cubic Sr2SiGeS6 (Fm-3m, No. 225) by SevenNet-l3i5 (machine-learned potential) -> E_form -0.87 eV per atom
orthorhombic CoGaGe (Pnma, No. 62), iron substitutional on cobalt (Fe_{Co}), substituted fraction x = 1/8 by HSE06 -> DOS near E_F (about ±0.4 eV) 0.339 states/eV per atom
orthorhombic In5GaP5As (Pmm2, No. 25), neutral missing phosphorus atom (v_{P}) (site 4 of 5), simulation box of 24 atoms by PBEsol (remark: doubtful: the moment doesn't fit the electron count, so bands are partly filled on this k-mesh) -> net μ_spin per cell 0.527 μ_B, largest on-site spin moment 0.062 μ_B
tetragonal TmVO4 (I41/amd, No. 141), (100) slab, 3.5 Å thick film by r2SCAN -> E_vac − E_CBM 5.74 eV